DFT results

compound	symmetry	case	method	result
FrNbS3	Pnma	-	r2SCAN+rVV10	⟨V_Bader⟩(Fr) 40.7 Å3; ⟨V_Bader⟩(Nb) 12.8 Å3; ⟨V_Bader⟩(S) 32.0 Å3
LaCmCl₆	P6̄	-	r2SCAN+rVV10	maximum spin moment within an atomic sphere 6.78 μB
Na₂YNpO₆	P2₁/c	Np-237 Mossbauer data	DFT-r2SCAN	chemical isomer shift of neptunium with respect to NpAl₂ -84 mm/s; quadrupolar coupling constant at the Np nucleus 17.59 mm/s; zz component of the Np electric-field-gradient tensor in its principal axis system 8.99 ×10²¹ V/m²; ηQ(Np) 0.39
ordered HfGa₀.₅Al₁.₅	R3̄m	-	DFT-r2SCAN	5d-projected electron count per Hf site in the occupied bands 3.2; occupied Hf 5d band centre relative to EF -2.09 eV; 4s-projected electron count per Ga site in the occupied bands 0.9; occupied Ga 4s band centre relative to EF -7.69 eV; 4p-projected electron count per Ga site in the occupied bands 2.4; occupied Ga 4p band centre relative to EF -4.24 eV